First-principles data

Ti$_{5}$Sn (Cmmm)
functional: PET-OMAD-S (machine-learned potential)
remark: doubtful: it relaxed to a cell whose proportions differ from the given one's by over 8%
formation energy: -0.2 eV atom⁻¹

TiNb$_{2}$CN$_{2}$ (P3m1)
functional: PET-OMat-S (machine-learned potential)
formation energy: -0.9 eV atom⁻¹

Cs$_{4}$BeAs$_{2}$ (R-3m)
functional: SG4
formation energy: -0.3 eV atom⁻¹

CaLiAs (I4/mmm)
functional: GGA-PBEsol
formation energy: -0.9 eV atom⁻¹

LaAg$_{5}$ (F-43m)
functional: r²SCAN
formation energy: -0.2 eV atom⁻¹

O3-NaCoO2 (R-3m)
functional: r²SCAN
formation energy: -1.6 eV atom⁻¹

Rb$_{2}$CrH$_{5}$ (P4/mmm)
functional: r²SCAN
remark: not the ground state
formation energy: -0.2 eV atom⁻¹

Mg$_{6}$TiO$_{8}$ (Fm-3m)
functional: MS0
formation energy: -3.0 eV atom⁻¹

cubic TiS$_{2}$ (Fd-3m)
functional: LDA
formation energy: -1.5 eV atom⁻¹
experiment: TiS2 (hexagonal, P-3m1): formation enthalpy = -407.1 kJ/mol (298 K)

Sr$_{2}$CuRuFe$_{2}$Si$_{4}$ (C222)
functional: GGA-PBEsol
remark: doubtful
formation energy: -0.5 eV atom⁻¹

Pb$_{2}$Be$_{4}$S$_{3}$Se$_{3}$ (P3m1)
functional: GGA-PBEsol
formation energy: -0.6 eV atom⁻¹

Mg$_{2}$Ti$_{4}$CN (P-3m1)
functional: HSE
formation energy: -0.8 eV atom⁻¹

cubic SrF$_{2}$ (Fm-3m), Pnma symmetry before optimization
functional: LDA
formation energy: -4.2 eV atom⁻¹
experiment: formation enthalpy = -1216.3 kJ/mol (298 K)

CoAl$_{2}$Si (P6$_{3}$/mmc)
functional: WC
formation energy: -0.3 eV atom⁻¹

SrSiO$_{3}$ (P2$_{1}$2$_{1}$2$_{1}$)
functional: r²SCAN
formation energy: -3.2 eV atom⁻¹
experiment: SrSiO3 (C2/c): formation enthalpy = -1633.9 kJ/mol (298 K)

Ir$_{3}$Ge (I4/mcm)
functional: HSE
formation energy: -0.2 eV atom⁻¹

Zr$_{2}$NbNi$_{2}$ (Immm)
functional: GGA-PBEsol
formation energy: -0.2 eV atom⁻¹

Li2ScBO4 (I-4)
functional: GGA-PBEsol
formation energy: -2.6 eV atom⁻¹

NaLiGa$_{2}$Te$_{4}$ (I-4)
functional: r²SCAN
formation energy: -0.7 eV atom⁻¹

Y$_{4}$Ti$_{4}$Ga$_{3}$Ge (I4mm)
functional: PET-OMat-S (machine-learned potential)
formation energy: -0.5 eV atom⁻¹

Hf$_{2}$ZrTiN$_{4}$ (Pmm2)
functional: SevenNet-0 (machine-learned potential)
formation energy: -1.8 eV atom⁻¹

BaRhCl6 (R-3m)
functional: MS0
formation energy: -1.4 eV atom⁻¹

In2Al3N3P2 (R3m)
functional: LDA
formation energy: -0.6 eV atom⁻¹

CsRbMgSe$_{2}$ (I-4m2)
functional: optB88-vdW
formation energy: -0.9 eV atom⁻¹

elpasolite Rb$_{2}$NaInF$_{6}$
functional: r²SCAN
formation energy: -3.0 eV atom⁻¹

Co$_{3}$IrGeSi$_{3}$ (R3)
functional: optB86b-vdW
remark: doubtful: it includes the strain energy of another functional's geometry
formation energy: -0.5 eV atom⁻¹

YScZnNi (F-43m)
functional: LDA
formation energy: -0.4 eV atom⁻¹

KPbSeI (R3m)
functional: rMS-RPBEl
formation energy: -0.9 eV atom⁻¹

Ga$_{5}$AlN$_{6}$ (P3m1)
functional: GGA-PBEsol
remark: doubtful: two programs disagree under PBEsol
formation energy: -0.7 eV atom⁻¹

Ir$_{2}$AgZn$_{3}$ (Cmmm)
functional: r²SCAN
formation energy: -0.2 eV atom⁻¹

Pd$_{2}$Si (P4/nmm)
functional: PET-OMat-S (machine-learned potential)
formation energy: -0.6 eV atom⁻¹
experiment: Pd2Si (P-62m): formation enthalpy = -240 kJ/mol, or -0.828 eV/atom (298 K)

RbAuH$_{2}$ (R-3m)
functional: r2SCAN+D3(BJ)
formation energy: -0.2 eV atom⁻¹